DFT results

InAl2GaSb4 (I-4) | DFT (r2SCAN) | enthalpy of formation: -0.25 eV/atom
Sr2CaTe3 (P-3m1) | DFT-PBEsol (remark: without LO-TO splitting) | highest optical phonon frequency at Γ: 198 cm⁻¹
Ga2In5P5As2 (R3m, #160), pressurized to 3 GPa | DFT-PBEsol | lowest optical phonon frequency at Γ (imaginary shown as negative): 28.27 cm⁻¹
SnSSe (P21/m, #11) | r2SCAN+rVV10 | calculated lowest direct bandgap: 1.279 eV
SnGe4Si (Imm2, #44), pressurized to 3 GPa | hybrid DFT (HSE06) | lowest optical phonon frequency at Γ (imaginary shown as negative): 63.23 cm⁻¹
LaGa2Ge2 (P-3m1) | DFT-PBEsol | lowest optical phonon frequency at Γ (imaginary shown as negative): 73.70 cm⁻¹ | 300 K lattice-scattering resistivity in the basal plane: 28.84 μΩ cm | phonon contribution to the c-axis resistivity at room temperature: 83.26 μΩ cm | electron-phonon coupling constant λ: 0.551 | electronic mean free path ℓ at room temperature: 5.559 nm
Pt5Rh (Cmmm, #65), under biaxial strain of +3% in the (010) plane | hybrid DFT (HSE06) | volume: 15.0 A^3/atom
ZnHgMg2Te4 (Pmm2, #25), under biaxial strain of +1.6% in the (100) plane | r2SCAN+D3(BJ) (remark: doubtful) | ⟨ε∞⟩: 7.073 | static refractive index n(0) averaged over directions: 2.659